At the rev-vdW-DF2 level, the surface reaction MoOF$_2$_ads → MoF$_2$_ads + O_ads on single-crystal Mo(321) (remark: this method puts whole depositions too far uphill) shows a ΔE$_r$ (each adsorbed species calculated separately) of -0.18 eV. At the rev-vdW-DF2 level, RuH(PF$_2$)$_2$(PF$_3$)$_2$(a) → RuH(PF$_2$)(PF$_3$)$_2$(a) + PF$_2$(a) on the ruthenium (0001) surface (remark: this method puts whole depositions too far uphill; a bond is so stretched that an adsorbate may be little more than its pieces) shows a ΔE$_r$ (each adsorbed species calculated separately) of -0.11 eV.